Simulation summary

compound & system & functional & remark & ε$_{11}$^S (static, ⊥ c) & ε$_{33}$^S (static) \\
\hline
wurtzite GaN containing 16.7 at.% boron relative to total cations & (0001) thin film under +3% biaxial strain, one quasirandom Ga$_{40}$B$_{8}$N$_{48}$ supercell & PBEsol & not checked against measurements & 11.61 & 11.72 \\
wurtzite AlN containing 33.3 at.% lanthanum relative to total cations & (0001) thin film under 0% biaxial strain, one quasirandom Al$_{32}$La$_{16}$N$_{48}$ supercell & PBEsol & not checked against measurements & 16.92 & 18.71 \\
wurtzite Al$_{0.75}$Sc$_{0.25}$N carrying Be on the cation sublattice at 2.08% site occupancy and O on the anion sublattice at 2.08% site occupancy & stress-free, Al$_{35}$Sc$_{12}$BeN$_{47}$O SQS supercell, one configuration & r2SCAN+rVV10 & - & 8.99 & 11.99 \\
wurtzite-type AlN with zinc substituted on 16.7% and silicon on 16.7% of the cation sites & (0001) thin film under -2% biaxial strain, one quasirandom Al$_{32}$Zn$_{8}$Si$_{8}$N$_{48}$ supercell & r²SCAN & not checked against measurements & 8.17 & 9.44 \\